DFT results

## Si, defect pair of a substitutional C atom and a substitutional N atom, defect charge -1, point group C3v
RPBE at r2SCAN's lattice results
average distance between the defect C and its 3 neighbouring Si atoms in a supercell of 64 lattice sites sampled at a single k-point: 1.881 angstrom
average distance between the defect N and its 3 neighbouring Si atoms in a supercell of 64 lattice sites sampled at a single k-point: 1.851 angstrom